Computed values

Within MACE-MPA-0+D3(BJ) (machine-learned potential), Mo4SSe7 in P3m1 (-3.6% biaxial strain in the (0001) plane) is found to have an energy relative to the unstrained structure of 40.82 meV per atom and an average in-plane stress (tensile positive) of -9.639 GPa.
C15 CaPd2 in Fd-3m (at 4.5 GPa) was studied in r2SCAN, where its mean atomic volume equals 18 Å3/atom.
Sr₃Ru₂O₅Br₂ in I4/mmm (under biaxial strain of +3% in the (001) plane) was studied in PBEsol, where its strain along the (001) plane normal equals -6.254 %.
Within GLLB-SC, HfZrSn2S8 in C2/m (+1% uniaxial strain along [010]) (remark: doubtful) is found to have a harmonic average of the effective mass of holes over crystal directions of 0.525 m_e.
Within PBEsol, Sr₂Bi₂O₄BrCl in Amm2 (under biaxial strain of -0.75% in the (001) plane) (remark: doubtful) is found to have an average electron effective mass of 0.62 m_e.
magnesium copper fluoride (MgCuF₃) in P2/m was studied in mBJ, where its calculated bandgap energy equals 2.2 eV.
ZrSi₂O₆ in C222 was studied in PBE, where its calculated lowest direct band-gap energy E_dir equals 5.273 eV.
Within PBEsol, SnGe11 in P3m1 is found to have an E_form of 0.0 eV per atom.